Calculated properties

RPBE//rev-vdW-DF2 predicts that NHN* dissociation to NH* + N* at the (100) surface of iridium (remark: not checked against measurements) has a surface reaction energy ΔE, each adsorbate in its own cell of -0.32 eV. RPBE//rev-vdW-DF2 predicts that Rh(CH$_{3}$)(CO)$_{2}$* → Rh(CO)$_{2}$* + CH$_{3}$* on Rh(100) (remark: this method puts whole depositions too far uphill) has a surface reaction energy ΔE, each adsorbate in its own cell of -0.27 eV. rev-vdW-DF2 gives the reaction Ni(EtCp)2* → Ni(cyclo[C(CHCH3)CHCHCHCH])(EtCp)* + H* on Al-terminated NiAl(100) (remark: this method puts whole depositions too far uphill; a bond is so stretched that an adsorbate may be little more than its pieces) a surface reaction energy ΔE, each adsorbate in its own cell of -3.11 eV.